Calculated properties

InGaZnO4 (IGZO) (P2/m), substitutional W on the In site paired with substitutional Mg on the Zn site, Ga and Zn ordered in rows, charge +3, on the In site with 6 O at 2.15 to 2.21 Å, atom: O with 1 W at 1.88 Å, 1 Mg at 2.09 Å and 1 In at 2.32 Å, 1.9 Å from the defect
functional: r²SCAN ΔSCF
remark: such values missed their lab check
ΔEB(O 1s) relative to the same site in the perfect lattice: 1.59 eV
O 1s binding energy minus its site-averaged value in the defect-free lattice: 1.35 eV
initial-state component of the oxygen 1s XPS chemical shift, referenced to the same crystallographic site in the defect-free host: 1.72 eV
final-state contribution to the O 1s core-level shift relative to the same site in the perfect crystal: -0.13 eV

alpha-quartz silica, substitutional S on the O site paired with substitutional Ge on the Si site, charge 0, atom: O with 1 Si at 1.62 Å and 1 Ge at 1.74 Å, 1.7 Å from the defect
functional: HSE06 ΔSCF on r²SCAN geometries
remark: such values missed their lab check
O 1s core-electron binding energy shift (ΔCEBE) relative to the pristine lattice: -0.26 eV

c-indium oxide, interstitial F, charge -1, atom: O with 4 In at 2.09 to 2.32 Å and 1 F at 2.45 Å, 2.4 Å from the defect
functional: HSE06 ΔSCF on r²SCAN geometries
remark: such values missed their lab check
O 1s core-electron binding energy shift (ΔCEBE) relative to the pristine lattice: -0.70 eV

amorphous In-Ga-Zn-O (In:Ga:Zn = 4:2:3), O atom (of a hydroxyl; neighbours Zn at 2.02 Å (which has 3 O), Zn at 2.06 Å (5 O), In at 2.29 Å (5 O); H at 0.978 Å; 0.98 Å from the defect) at interstitial H (charge -1; as a hydroxyl; nearest metals Zn at 2.3 Å, Zn at 2.3 Å, Zn at 2.5 Å, In at 2.7 Å and In at 3.1 Å)
functional: r²SCAN ΔSCF
remark: a learned potential made the glass; it may ionize in a larger cell; metals trap two of the electrons, and in HSE06 such forms are almost never as stable as charge +1; without the cell's charged background, about 0.2 eV higher per unit of positive charge
O 1s chemical shift in binding energy, referenced to the average of all O sites in the defect-free film: 1.38 eV

amorphous In-Ga-Zn oxide (In:Ga:Zn = 1:4:1), O atom (neighbours Ga at 1.87 Å (which has 4 O), Ga at 1.92 Å (4 O), Ga at 2.12 Å (5 O); 3.95 Å from the defect) at an O vacancy (charge +2; the missing O was bonded to 1 In and 2 Ga; nearest metals Ga at 2.4 Å, In at 2.5 Å, Ga at 2.9 Å, Ga at 2.9 Å and Ga at 3.3 Å)
functional: HSE06 ΔSCF on r²SCAN geometries
remark: not checked against measurements; a learned potential made the glass; without the cell's charged background, about 0.2 eV higher per unit of positive charge
O 1s chemical shift in binding energy, referenced to the average of all O sites in the defect-free film: 0.23 eV

Ru(0001)-(2×2) with 0.25 ML of O in hcp sites, O atom (bonded to O, and to Ru of the surface) of intact adsorbed O3, surface coverage 0.99 nm⁻²
functional: r²SCAN ΔSCF on r²SCAN+rVV10 geometries
remark: not checked against measurements; at best metastable, as a reacted form is lower
O 1s XPS BE shift (ref. O bonded to O in O3 gas, adsorbate-free surface WF added): -5.71 eV
oxygen 1s binding energy shift excluding final-state relaxation (measured from O bonded to one neighbouring O in O3 vapour, aligned to the vacuum level by adding the adsorbate-free work function): -0.81 eV
O 1s final-state shift with respect to O bound to O in gas-phase O3 after addition of the adsorbate-free substrate's work function: -4.90 eV

amorphous In-Ga-Zn oxide (In:Ga:Zn = 2:1:2), O atom (of a hydroxyl; neighbours Zn at 1.94 Å (which has 4 O), Zn at 2.03 Å (4 O), In at 2.43 Å (6 O); H at 0.973 Å; 0.97 Å from the defect) at interstitial H (charge -1; as a hydroxyl; nearest metals Zn at 2.3 Å, In at 2.5 Å, Zn at 2.5 Å, In at 2.6 Å and Ga at 2.7 Å)
functional: r²SCAN ΔSCF
remark: a learned potential made the glass; it may ionize in a larger cell; metals trap two of the electrons, and in HSE06 such forms are almost never as stable as charge +1; includes a lasting rearrangement of the glass; without the cell's charged background, about 0.2 eV higher per unit of positive charge
O 1s chemical shift in binding energy, referenced to the average of all O sites in the defect-free film: 1.00 eV

Ga2O3 (amorphous), O atom (of a hydroxyl; neighbours Ga at 1.89 Å (which has 4 O), Ga at 1.94 Å (5 O); H at 0.998 Å; 1.0 Å from the defect) at an O vacancy holding two H (charge +2; as one H on metal and a hydroxyl; the missing O was bonded to 3 Ga; nearest metals Ga at 1.8 Å, Ga at 1.9 Å, Ga at 2.2 Å, Ga at 2.8 Å and Ga at 2.9 Å)
functional: LAK ΔSCF on r²SCAN geometries
remark: a learned potential made the glass; without the cell's charged background, about 0.2 eV higher per unit of positive charge
O 1s chemical shift in binding energy, referenced to the average of all O sites in the defect-free film: 1.24 eV